* TaScO4 [#2], (010) facet, t_film = 5.1 Å: hybrid DFT (HSE06) computed band gap 3.6 eV
* CsGaS2-mC16 [C2/c]: PBE+D3(BJ) computed band gap 3.0 eV
* ordered Hf0.5Zr0.5S2 [#12], nanosheet, 2-layer-thick film: PBE0@PBE computed band gap 2.7 eV
* CuSn, (10-10)-oriented film, t ≈ 7 Å, outermost Sn atoms replaced with Al: DFT (PBE) computed band gap 0.0 eV
* NaCl-type MgSe: DFT (PBEsol) computed band gap 1.8 eV [observed: MgSe (zincblende, F-43m): band gap = 4.0 eV]
* ordered Si0.125Ge0.875 [#215]: DFT (r2SCAN) computed band gap 0.5 eV
* Zr2GeSi3O12 [P2]: B3LYP computed band gap 6.4 eV
* diamond cubic Si [Fd-3m], (111) surface, 9.4 Å film, hydrogen-capped: LDA (VWN) computed band gap 1.0 eV [observed: bulk Si (cubic, Fd-3m): band gap = 1.11 eV]
* SnCdS2 [#160], nanosheet, 2-layer-thick film: HSE06@PBE computed band gap 1.2 eV
* PtHfS2Se2 [#44], (110) facet, t_film = 15.8 Å: DFT (r2SCAN) computed band gap 0.4 eV
* InAs, (110)-oriented film, t ≈ 9 Å, outermost As atoms replaced with P: PBE0@PBE computed band gap 2.1 eV
* Al6PSb5 [#6]: HSE06@PBE computed band gap 1.2 eV
* PtK2C2 [#164]: DFT-LDA computed band gap 0.9 eV
* ordered Ge0.75Si0.25 [#186], (10-10) facet, 7.0 Å thick hydrogen-passivated film: HSE06@PBE computed band gap 1.7 eV
* ordered Al0.75In0.25P0.5Sb0.5 [#8]: DFT (PBE) computed band gap 0.8 eV
* ScInTe3 [#8]: hybrid DFT (HSE06) (remark: doubtful: the k-points may have missed a band edge, or a crossing of bands) computed band gap 0.4 eV